Task: estimate the r2SCAN meta-GGA result for Hf2MnZn6 (P-3m1, No. 164).
Answer: net spin moment 0.00 μB per atom

Q: What does r2SCAN meta-GGA give for Cr6P4Ti (P-6m2, No. 187) (remark: metallic, and in good metals electrons carry most of the heat)?
A: The K/G is 1.45, the longitudinal speed of sound is 6.91 km/s, the shear-wave speed cs is 4.15 km/s, the average acoustic velocity is 4.59 km/s, the TD is 586 K and the glass limit of κ_lat is 1.6 W m-1 K-1.

Q: What does r2SCAN+rVV10 give for Cs2AgHCl6 (P42/mnm)?
A: The per-atom electron population of the occupied Cs(5p) states is 6.0, the centre of gravity of the occupied Cs 5p states with respect to the top of the valence band is -6.11 eV, the per-atom electron population of the occupied Ag(4d) states is 9.3, the centre of gravity of the occupied Ag 4d states with respect to the top of the valence band is -4.13 eV, the per-atom electron population of the occupied H(1s) states is 0.5 and the centre of gravity of the occupied H 1s states with respect to the top of the valence band is -4.65 eV.

Q: What does r2SCAN+rVV10 give for B7H8O16Sm (P-1, No. 2)?
A: The formation energy is -2.18 eV atom⁻¹.